r²SCAN + spin-orbit coupling predicts that LiAgSc2Se4 (space group P2/m) has a valence spin splitting of 0.00 meV, a valence spin splitting coefficient α of 0.00 eV Å, a conduction spin splitting of 0.00 meV and a conduction spin splitting coefficient α of 0.00 eV Å.

DFT (r2SCAN) predicts that NbVP (space group Pnma, no. 62) has a colour CIELAB (L*) of 79, a colour CIELAB (a*) of 2, a colour CIELAB (b*) of 3 and a colour CIELAB (C*) of 3.

DFT (r2SCAN) gives Hf2V3Fe (space group R-3m, no. 166) a volume of 15.7 Å³ per atom.

r²SCAN+rVV10 predicts that Tl3Nd2TbTe6 (space group C2/m) has an electron mass (along a) of 0.40 m_e, an electron mass (along b) of 0.43 m_e and an electron mass (normal to the ab plane) of 3.8 m_e.